Calculated properties

HSE06 gives orthorhombic lanthanum oxide LaO2 in No. 71 an a of 3.722 Å, a b of 4.426 Å, a lattice parameter c of 11.98 Å, a ρ of 5.753 g/cm^3, an average nearest-neighbor distance ⟨dNN⟩ of 2.059 Å and a minimum interatomic distance of 1.470 Å.

SG4 gives a (110) slab of tetragonal IrRh2Ni2Al5 intermetallic in No. 123 (8.3 Å slab) a work function of 4.76 eV.

HSE06+D3(BJ) gives P incorporated on the Se sublattice in triclinic CaCu2Sb2O4Se2 in No. 2 (substituted fraction x = 1/8) (remark: doubtful) an energy of substitution of 1.39 eV.

MACE-MPA-0 (machine-learned potential) predicts that δ-chromium(001) surface (12.9 Å slab) has a surface energy γ of 3.06 J/m². In the lab, Cr (Im-3m) shows a mean surface energy of 2.3 J/m² (solid-vapor, at the melting point).

r2SCAN predicts that SrAl in Cmcm has an a of 10.04 Å, a b of 8.088 Å and a lattice parameter c of 5.888 Å.

HSE06 predicts that a neutral vacancy on the Er sublattice in tetragonal erbium iridium silicide ErIr2Si2 in No. 139 (25-atom host supercell) has a near-EF spin polarization of 0.22 %, a net spin magnetisation per cell of 12.13 μB and a maximum site-projected spin moment of 3.022 μB.

PBEsol gives Cd incorporated on the Ti sublattice in LiNbO3-type magnesium titanate (substituted fraction x = 1/8) a net spin magnetisation per cell of 1.999 μB, a maximum site-projected spin moment of 0.241 μB and a median energy of optical transitions of 0.903 eV.

r2SCAN predicts that Rh incorporated on the Sb sublattice in permingeatite (Cu3SbSe4) (substituted fraction x = 1/4) has an average DOS within approximately ±0.4 eV of the Fermi level of 0.364 states/eV per atom.

HSE06+D3(BJ) predicts that monoclinic Hf2Ta2Te3SSe4 in No. 8 (remark: doubtful: it includes the strain energy of another functional's geometry) has a ΔE_mix vs. P2/m HfTaS2Se2 and P2/m HfTaTe2Se2 of 6.324 meV/atom.

HSE06+D3(BJ) gives I incorporated on the Te sublattice (site 1 of 4) in triclinic gold gallium telluride AuGaTe2 in No. 1 (substituted fraction x = 1/12) (remark: doubtful) an energy of substitution of 0.10 eV.

GAM predicts that tetragonal ordered Hg0.75Zn0.25Se(100) surface in No. 121 (9.0 Å slab) has an ionisation energy of 5.76 eV.

SCAN gives rhombohedral MgCd3Te3Se in No. 160 a directionally averaged hole effective mass (harmonic mean) of 0.266 m0 and a ΔE_mix vs. P-43m MgCd3Te4 and P-43m MgCd3Se4 of 10.68 meV/atom.

r2SCAN predicts that tetragonal Y2PtGa8 intermetallic in No. 123 has an average DOS within approximately ±0.4 eV of the Fermi level of 0.316 states/eV per atom.

HSE06 gives trigonal RaAs2O6(11-20) surface in No. 162 (9.9 Å slab) a surface energy γ of 0.56 J/m².

PBEsol predicts that monoclinic Sc2CuGa2 intermetallic in No. 12 has an average DOS within approximately ±0.4 eV of the Fermi level of 0.698 states/eV per atom.

PBEsol predicts that Li substituting for Cu in CaCu6O8 in Fm-3m (1 in 24) has an average DOS within approximately ±0.4 eV of the Fermi level of 0.469 states/eV per atom.

r2SCAN+SOC gives Re incorporated on the In sublattice in damiaoite (PtIn2) (substituted fraction x = 1/16) an average DOS within approximately ±0.4 eV of the Fermi level of 0.448 states/eV per atom.

HSE06 gives tetragonal NbV4Pt5 intermetallic in No. 123 an average DOS within approximately ±0.2 eV of the Fermi level of 0.452 states/eV per atom.

r2SCAN gives Sc incorporated on the Y sublattice in cubic yttrium rhodium antimonide YRhSb in No. 216 (substituted fraction x = 1/8) an energy of substitution of 0.08 eV.

HSE06 predicts that neutral N at an interstitial site in tetragonal BaSr4Ca4 intermetallic in No. 139 (27-atom cell, chemical potentials of the pure elements) (remark: doubtful: it includes the strain energy of another functional's geometry) has a ΔEf of -1.50 eV.

PBEsol predicts that a neutral vacancy on the P sublattice in rhombohedral Y2PTe in No. 166 (28-atom cell, chemical potentials of the pure elements) has a ΔEf of 4.16 eV.

PBEsol predicts that Ca incorporated on the Ti sublattice in rock-salt titanium carbide (substituted fraction x = 1/16) has an energy of substitution of 5.63 eV.

PBEsol gives rhombohedral cesium lanthanum telluride CsLaTe2(11-20) surface in No. 160 (9.3 Å slab) an ionisation energy of 4.30 eV.

LDA gives TiV3Mo4Pd4 in I4mm (remark: doubtful: it includes the strain energy of another functional's geometry) a ΔE_mix vs. P4/nmm VMoPd and P4/nmm TiMoPd of -4.194 meV/atom.

PBEsol predicts that Sb incorporated on the vanadium sublattice in tetragonal lanthanum vanadate (substituted fraction x = 1/6) (remark: doubtful: two programs disagree under PBEsol) has an energy of substitution of 4.98 eV.

LC-ωPBE gives K incorporated on the Cs sublattice (8-fold site) in tetragonal cesium cadmium hydride Cs3CdH5 in No. 140 (substituted fraction x = 1/24) a computed width of the largest electronic gap close to EF of 8.692 eV and a computed ε(lowest unoccupied) − ε(highest occupied) of 8.692 eV.

r2SCAN predicts that orthorhombic ordered TaSi0.5Ge1.5 in No. 38 has an average DOS within approximately ±0.4 eV of the Fermi level of 0.263 states/eV per atom and a ΔE_mix vs. I4/mmm TaGe2 and I4/mmm TaSi2 of 15.74 meV/atom.

PBEsol+D3(BJ) predicts that tetragonal B2NP(100) surface in No. 115 (7.2 Å slab) has an ionisation energy of 4.75 eV.

r2SCAN predicts that orthorhombic FePtCu intermetallic in No. 44 has an a of 2.710 Å, a b of 3.671 Å, a lattice parameter c of 7.918 Å, a ρ of 13.26 g/cm^3, an average nearest-neighbor distance ⟨dNN⟩ of 2.626 Å and a minimum interatomic distance of 2.625 Å.

WC predicts that Cu incorporated on the Pt sublattice in orthorhombic La2PtAuZn4 intermetallic in No. 38 (substituted fraction x = 1/4) (remark: doubtful: it includes the strain energy of another functional's geometry) has an energy of substitution of 1.67 eV.

HSE12 predicts that an ultrathin sheet of monoclinic scandium hafnium telluride ScHfTe4 in No. 10 (1L nanosheet) has a computed energy band gap of 0.00 eV.

HISS predicts that monoclinic RbCaBrI2(010) surface in No. 11 (4.6 Å slab) has a computed energy band gap of 5.43 eV.